Computed values

GaZnMg$_{6}$ (No. 69) | DFT (PBEsol) (remark: doubtful: it relaxed to a cell whose proportions differ from the given one's by over 8%) | N(E) within ~0.4 eV of E$_{F}$ 0.394 states/eV per atom
TiPSe, slab cut parallel to the (001) plane, approximately 12 Å thick, indexed in the ordered unit cell, with S on the outermost Se sites | DFT (LDA) | N(E) within ~0.2 eV of E$_{F}$ 0.472 states/eV per atom
Ti8Al (I4/mmm) | vdW-DF3-opt2 (remark: doubtful: it includes the strain energy of another functional's geometry) | E$_{f}$ -0.09 eV atom⁻¹
Bi$_{2}$Ni (No. 205), Sb on the Bi site, 1 in every 16 substituted | DFT (r2SCAN) | substitution energy -0.29 eV
Ti2GaC (R-3m) | DFT (PBEsol) | N(E) within ~0.4 eV of E$_{F}$ 0.402 states/eV per atom
Zn$_{4}$MgSe$_{4}$Te (No. 8) | DFT (r2SCAN) | V/N 24.6 A^3/atom
RhTeBr (C2/m), sheet, 1 layer | HSE06+D3 | ionisation energy 6.29 eV
ZnNi$_{3}$Y$_{2}$Ge$_{4}$ (No. 115), In on the Zn site, 1 in every 4 substituted | DFT (LDA) | N(E) within ~0.4 eV of E$_{F}$ 0.409 states/eV per atom